1. MgY3O (space group Pm-3m), on the lattice of MgLa3O: DFT-HSE06 theoretical energy gap 0.00 eV
2. Ga3La2Ge (space group Pmm2): SOGGA11 theoretical energy gap 0.00 eV
3. PbCs2Se2O8 (space group R-3m): DSH theoretical energy gap 7.06 eV
4. TiSc2N3 (space group P-3m1): DFT-HSE06 theoretical energy gap 0.00 eV
5. Ga3P2As (space group Imm2), in the Al3P2As lattice: DFT-PBEsol theoretical energy gap 1.17 eV
6. ZnCd6Se7 (space group R3m), in the Cd6ZnS7 lattice: DFT-HSE06 theoretical energy gap 1.82 eV
7. Rb2TeBr4I2 (space group C2/m): evGW0@r²SCAN theoretical energy gap 3.13 eV
8. Ru2NbTi (space group C2/m): HISS theoretical energy gap 0.00 eV